First-principles data

Compound; Symmetry; System; Method; Result
AgIrSc2; Immm, No. 71; -; DFT (PBEsol); "density of states within about 0.4 eV of the Fermi level 0.624 states/eV per atom; highest zone-centre vibration of the computed cell 273.3 cm⁻¹"
ordered Cd0.75Zn0.25S0.75Te0.25; P3m1, No. 156; -1.5% biaxial strain in the (0001) plane; Stillinger-Weber (force field); "energy relative to the unstrained cell 5.261 meV/atom; mean in-plane stress, positive in tension -2.295 GPa"
Au4ScZn; Cmmm, No. 65; -; TM; formation energy -0.42 eV per atom
Ag2Au2Sr; I4/mmm, No. 139; -; DFT (PBEsol); phonon-limited resistivity at 300 K 12.6 μΩ cm